pristine W(110), reaction [C5H4N]* + Mo(CO)6 → [C5H4N]Mo(CO)5* + CO at a full inhibitor layer of pyridine (bound by pyridine → C5H4N* + ½ H2; 4.7 per nm²), less one molecule per cell,, 1.48 nm² cell, gas at 10 Pa; transition-state theory on optB88-vdW//r2SCAN+rVV10 (remark: not checked against measurements; from a constrained structure, not a true saddle; other bonds change too; the top may be a constrained point on the way into the layer; with estimated vibrations); log10 of the first-order rate constant for reaction of the adsorbed species, in s⁻¹, at 250 °C -4.8
pristine Ru(0001), reaction RuCp2 → C10H9Ru* + H* (by C-H scission; RuCp2 = bis(cyclopentadienyl)ruthenium) at a full inhibitor layer of acetic acid (bound by AcOH → C2H3O2* + ½ H2; 7.6 per nm²), 1.57 nm² cell, gas at 10 Pa; transition-state theory on rev-vdW-DF2//r2SCAN+rVV10 (remark: not checked against measurements; from a constrained structure, not a true saddle; the inhibitors move aside, over an unknown barrier; with estimated vibrations); log10 of the first-order rate constant for reaction of the adsorbed species, in s⁻¹, at 250 °C -48.7
amorphous Al2O3 surface with an OH density of 7.2 nm⁻², reaction MoCl5 → MoCl4* + Cl* at a full inhibitor layer of hexafluoroacetylacetone (enol) (bound by Hhfac + OH* → C5HO2F6* + H2O; 2.7 per nm²), less one molecule per cell,, 1.11 nm² cell, gas at 10 Pa; transition-state theory on optB88-vdW//r2SCAN+rVV10 (remark: not checked against measurements; one patch of a glass that a learned potential made; the slab has a lower form; with estimated vibrations); log10 of the first-order rate constant for reaction of the adsorbed species, in s⁻¹, at 400 °C 7.1
amorphous SiO2 surface with an OH density of 4.1 nm⁻², reaction O-H* + Ru(chd)(CO)3 → O-Ru(CO)3(chd·H)* (Ru(chd)(CO)3 = tricarbonyl(1,3-cyclohexadiene)ruthenium) at a full inhibitor layer of (dimethylamino)trimethylsilane (bound by SiMe3(NMe2) + H* → SiC3H9* + C2H7N; 2.8 per nm²), 1.45 nm² cell, gas at 10 Pa; transition-state theory on optB88-vdW//r2SCAN+rVV10 (remark: not checked against measurements; from a constrained structure, not a true saddle; one patch of a glass that a learned potential made; the slab has a lower form; with estimated vibrations); log10 of the first-order rate constant for reaction of the adsorbed species, in s⁻¹, at 250 °C -32.3
amorphous HfO2 with 6.7 OH per nm², reaction MoCl5 → MoCl4* + Cl* at a full inhibitor layer of acetylacetone (enol) (bound by Hacac + OH* → C5H7O2* + H2O; 3.3 per nm²), less one molecule per cell,, 1.19 nm² cell, gas at 10 Pa; transition-state theory on rev-vdW-DF2//r2SCAN+rVV10 (remark: not checked against measurements; from a constrained structure, not a true saddle; one patch of a glass that a learned potential made; the top may be a constrained point on the way into the layer; with estimated vibrations); log10 of the first-order rate constant for reaction of the adsorbed species, in s⁻¹, at 400 °C 7.1
amorphous Si3N4 slab terminated by F (4.3 per nm²) and NH (4.3 per nm²), reaction F* + Hf(NMe2)4 → NMe2* + HfF(NMe2)3 (Hf(NMe2)4 = tetrakis(dimethylamido)hafnium), 1.16 nm² cell, gas at 10 Pa; transition-state theory on optB88-vdW//r2SCAN+rVV10 (remark: r2SCAN+rVV10 missed its lab check on sticking probabilities; its edge-sharing tetrahedra may be unusually reactive; one patch of a glass that a learned potential made; the slab has a lower form; with estimated vibrations); log10 of the first-order rate constant for reaction of the adsorbed species, in s⁻¹, at 250 °C 3.2
silicon (100) surface, 2×1 dimer reconstruction, with one hydrogen atom on each dimer atom, reaction Si-H* + MoCl5 → Si-Cl* + MoHCl4 at a full inhibitor layer of butylphosphonic acid (bound by BuPO3H2 + H* → PC4H10O3* + H2; 5.1 per nm²), 1.18 nm² cell, gas at 10 Pa; transition-state theory on HSE06-D3(BJ)//r2SCAN+rVV10 (remark: not checked against measurements; a surface atom is drawn up, over an unknown barrier; from a constrained structure, not a true saddle; its electronic state is in doubt; other bonds change too; with estimated vibrations); log10 of the first-order rate constant for reaction of the adsorbed species, in s⁻¹, at 400 °C -8.5